Computed values

## V_O with 2 added F near the a-Al2O3/a-InGaZn4O7 interface, 1.0 Å into the amorphous InGaZn4O7 from interface 1
r²SCAN results
remark: one site in one model; a lower structure may be missing; not checked against measurements
binding energy, positive = bound, referenced to 2 separate F interstitial atoms 7.0 Å into the amorphous InGaZn4O7, at EF = EV(a-InGaZn4O7): 0.75 eV
BE (positive if bound) vs. 2 separate interstitial F 7.0 Å into a-InGaZn4O7, EF at the a-InGaZn4O7 gap centre: 0.75 eV
BE (positive if bound) vs. 2 separate interstitial F 7.0 Å into a-InGaZn4O7, EF set at the a-InGaZn4O7 CBM: 0.75 eV